We ran PBEsol on KCd2Zn2As3(11-20) surface (space group R-3m) (6.3 Å thick layer) and found that its ionization potential is 4.38 eV.
We ran r2SCAN on a (100) film of RbMgAgTe2 (about 9 Å thick) and found that its ionization potential is 4.32 eV.
We ran LDA on the (100) surface of Be2SnSiP4 (space group I-4) (5.2 Å film) and found that its ionization potential is 4.83 eV.
We ran LDA on CaMgF4(110) surface (space group C2/c) (9.6 Å thick layer) and found that its ionization potential is 7.73 eV.
We ran HSE06 on a free-standing 2D crystal of Hf3ZrS2Se6 and found that its ionization potential is 6.32 eV.
We ran r2SCAN+SOC on Ag3BrI2(010) surface (space group Imm2) (20.2 Å thick layer) and found that its ionization potential is 5.93 eV.
We ran r2SCAN+D3(BJ) on AgCuIn2Se4(100) surface (space group I-42m) (8.9 Å thick layer) and found that its ionization potential is 5.67 eV.
We ran r2SCAN+rVV10 on Pb3Sn2Se5(001) surface (space group Immm) (10.7 Å thick layer) and found that its ionization potential is 4.88 eV.
When RbScHgBr6(11-20) surface (space group P312) (7.1 Å thick layer) is calculated with HSEsol, the ionization potential is 7.89 eV.
When a bromine substitutional on iodine in a sheet of NbO2I (x_Br = 25%) is calculated with r2SCAN (remark: doubtful), the ionization potential is 6.21 eV.
When CdHgZnSe3(010) surface (space group Cm) (10.5 Å thick layer) is calculated with SCAN+rVV10, the ionization potential is 5.75 eV.
When SrNbNO2(100) surface (space group I4cm) (8.3 Å thick layer) is calculated with r2SCAN, the ionization potential is 5.07 eV.